Calculated properties

Sr₂VN₃ (Cmcm) by DFT (r2SCAN) → quadrupole coupling size (V) 6.65 MHz, highest NQR line (V) 1.39 MHz
CuPd₂Te₂ (Ibam) by DFT (r2SCAN) → quadrupole coupling size (Pd) 23.5 MHz, highest NQR line (Pd) 7.03 MHz, field gradient Vzz (Te) 4.88 ×10²¹ V/m², field gradient's asymmetry (Te) 0.52
Fr2In2As2O (C2/m) by r2SCAN+rVV10 → quadrupole coupling size (O) 6.87 MHz, highest NQR line (O) 2.06 MHz
RbLaCdTe₃ (Cmcm) by r2SCAN+rVV10 → quadrupole coupling size (La) 24.9 MHz, highest NQR line (La) 5.32 MHz, field gradient Vzz (Cd) -5.68 ×10²¹ V/m², field gradient's asymmetry (Cd) 0.29
Zr2Ir5Ga (Pbam) by DFT (r2SCAN) → quadrupole coupling size (Ga) 17.5 MHz, highest NQR line (Ga) 9.08 MHz
CuScTe₂ (C2/m) by r2SCAN+rVV10 → quadrupole coupling size (Sc) 1.72 MHz, highest NQR line (Sc) 0.349 MHz
SrLa2SbN (P4/mmm) by r2SCAN+rVV10 → quadrupole coupling size (La) 172 MHz, highest NQR line (La) 36.9 MHz, field gradient Vzz (Sb) 1.06 ×10²¹ V/m², field gradient's asymmetry (Sb) 0.00, quadrupole coupling size (Sb) 13.9 MHz, highest NQR line (Sb) 4.18 MHz
Bi₂MgTiO₆ (P2₁/c) by DFT (r2SCAN) → quadrupole coupling size (Mg) 1.42 MHz, highest NQR line (Mg) 0.394 MHz, field gradient Vzz (Ti) 0.47 ×10²¹ V/m², field gradient's asymmetry (Ti) 0.48, quadrupole coupling size (Ti) 2.79 MHz, highest NQR line (Ti) 0.582 MHz
Sr₃Cr₂ZrO₉ (C2) by r2SCAN+U → quadrupole coupling size (Zr) 7.80 MHz, highest NQR line (Zr) 2.07 MHz
Ca₂CuHfSe₅ (Cmc2₁) by DFT (r2SCAN) → quadrupole coupling size (Hf) 671 MHz, highest NQR line (Hf) 144 MHz
TaHSeS (R3m) by r2SCAN+rVV10 → quadrupole coupling size (H) 0.060 MHz, highest NQR line (H) 0.045 MHz, field gradient Vzz (Se) -2.18 ×10²¹ V/m², field gradient's asymmetry (Se) 0.00, field gradient Vzz (S) -1.97 ×10²¹ V/m², field gradient's asymmetry (S) 0.00
LiInZrSe₃ (Cmcm) by DFT (r2SCAN) → quadrupole coupling size (In) 70.5 MHz, highest NQR line (In) 11.6 MHz, field gradient Vzz (Zr) 6.87 ×10²¹ V/m², field gradient's asymmetry (Zr) 0.18, quadrupole coupling size (Zr) 29.2 MHz, highest NQR line (Zr) 8.72 MHz
CaFeBN (P4/nmm) by DFT (r2SCAN) → quadrupole coupling size (N) 1.41 MHz, highest NQR line (N) 1.06 MHz
CaCu2O3 (Cmmm) by r2SCAN+U → quadrupole coupling size (Cu) 23.3 MHz, highest NQR line (Cu) 12.0 MHz
Cs6PaO6 (R-3) by r2SCAN+rVV10 → quadrupole coupling size (O) 1.94 MHz, highest NQR line (O) 0.577 MHz
Cu₃MoO₃F₃ (R3) by DFT (r2SCAN) → quadrupole coupling size (O) 1.21 MHz, highest NQR line (O) 0.339 MHz, field gradient Vzz (F) 7.59 ×10²¹ V/m², field gradient's asymmetry (F) 0.47
SrGa2Si2 (P-3m1) by DFT (r2SCAN) → quadrupole coupling size (Ga) 17.6 MHz, highest NQR line (Ga) 8.78 MHz, field gradient Vzz (Si) -1.08 ×10²¹ V/m², field gradient's asymmetry (Si) 0.00
ordered BaHf₀.₅Zr₀.₅N₂ (P4mm) by DFT (r2SCAN) → quadrupole coupling size (Zr) 10.6 MHz, highest NQR line (Zr) 3.19 MHz
SrIrInGa (R3m) by DFT (r2SCAN) → quadrupole coupling size (In) 109 MHz, highest NQR line (In) 18.2 MHz, field gradient Vzz (Ga) 15.2 ×10²¹ V/m², field gradient's asymmetry (Ga) 0.00, quadrupole coupling size (Ga) 63.0 MHz, highest NQR line (Ga) 31.5 MHz
Ag2MgInTe4 (I-4) by r2SCAN+rVV10 → quadrupole coupling size (In) 11.9 MHz, highest NQR line (In) 1.98 MHz, field gradient Vzz (Te) 21.6 ×10²¹ V/m², field gradient's asymmetry (Te) 0.40
TaV2N (C2/m) by DFT (r2SCAN) → quadrupole coupling size (V) 3.51 MHz, highest NQR line (V) 0.737 MHz, field gradient Vzz (N) -1.13 ×10²¹ V/m², field gradient's asymmetry (N) 0.21, quadrupole coupling size (N) 0.558 MHz, highest NQR line (N) 0.448 MHz
ScMn3Ge2 (P63/mmc) by DFT (r2SCAN) → quadrupole coupling size (Ge) 32.1 MHz, highest NQR line (Ge) 5.35 MHz
YCoRuB₂ (I-4m2) by DFT (r2SCAN) → quadrupole coupling size (B) 1.27 MHz, highest NQR line (B) 0.650 MHz
KSr₂UO₅ (Immm) by r2SCAN+U → quadrupole coupling size (Sr) 49.2 MHz, highest NQR line (Sr) 8.06 MHz
Sr₂Pt₂Zn (Immm) by DFT (r2SCAN) → quadrupole coupling size (Zn) 26.8 MHz, highest NQR line (Zn) 7.46 MHz
BaGe (I4₁/amd) by DFT (r2SCAN) → quadrupole coupling size (Ge) 66.2 MHz, highest NQR line (Ge) 10.2 MHz
La2TiPt3Ga4 (P-4m2) by DFT (r2SCAN) → quadrupole coupling size (Ti) 2.20 MHz, highest NQR line (Ti) 0.471 MHz
LaMnSbO (P4/nmm) by DFT (r2SCAN) → quadrupole coupling size (Mn) 8.72 MHz, highest NQR line (Mn) 2.62 MHz, field gradient Vzz (Sb) -3.08 ×10²¹ V/m², field gradient's asymmetry (Sb) 0.00, quadrupole coupling size (Sb) 40.4 MHz, highest NQR line (Sb) 12.1 MHz
NiPdB (P2₁/m) by DFT (r2SCAN) → quadrupole coupling size (Pd) 63.7 MHz, highest NQR line (Pd) 18.3 MHz, field gradient Vzz (B) 0.50 ×10²¹ V/m², field gradient's asymmetry (B) 0.68, quadrupole coupling size (B) 0.493 MHz, highest NQR line (B) 0.265 MHz
ordered MgIn₀.₅Al₀.₅ (R-3m) by DFT (r2SCAN) → quadrupole coupling size (In) 213 MHz, highest NQR line (In) 35.5 MHz, field gradient Vzz (Al) -2.34 ×10²¹ V/m², field gradient's asymmetry (Al) 0.00, quadrupole coupling size (Al) 8.29 MHz, highest NQR line (Al) 2.49 MHz
GaHI₄ (P-1) by r2SCAN+rVV10 → quadrupole coupling size (H) 0.031 MHz, highest NQR line (H) 0.024 MHz
Ba₂CrTaO₆ (Fm-3m) by r2SCAN+U → quadrupole coupling size (Cr) 0.105 MHz, highest NQR line (Cr) 0.053 MHz, field gradient Vzz (Ta) -0.061 ×10²¹ V/m², field gradient's asymmetry (Ta) 0.00, quadrupole coupling size (Ta) 4.68 MHz, highest NQR line (Ta) 1.00 MHz